Calculated properties

At the PET-OMat-S (machine-learned potential) level, ZrWMo2N4 (space group P-3m1) shows a bulk modulus of 305 GPa.
According to PET-OMat-S (machine-learned potential), HfWV2O8 (space group P2) has a bulk modulus of 152 GPa.